Simulation summary

| Compound | Case | Functional | Remark | Anisotropic component (A∥ − A_iso)/2 of the ⁹¹Zr hyperfine tensor [MHz] |
|---|---|---|---|---|
| baddeleyite (ZrO2) | Ga_Zr–V_O, charge -2, spin 1/2, on the O site with 3 Zr at a mean 2.09 Å, about C1 symmetry, nucleus: Zr with 7 O at 2.09 to 2.27 Å, 3.36 Å from the atom with the most spin | PBEsol on HSE06 geometries | hardly checked against measurements for such a metal; the orbital term is left out, and may be large; the isotropic part lacks core polarization | -3.74 |